HSEsol run on BaSeO₃ (barium selenite) (P2₁/m) finished: calculated min. direct gap = 5.119 eV